Simulation summary

TiSiC2 in P3m1, -2% uniaxial strain along [0001] by DFT-PBEsol → wavenumber of the lowest-lying optical phonon at the Brillouin zone centre (negative if imaginary) 207.7 cm⁻¹, average κ_L at room temperature 86.08 W m-1 K-1, phonon thermal conductivity κ_ph in the plane normal to c at room temperature 98.40 W m-1 K-1, lattice thermal conductivity in the c direction at room temperature 61.46 W m-1 K-1, Tr(κ_L)/3 at room temperature with zero isotopic mass variance 91.74 W m-1 K-1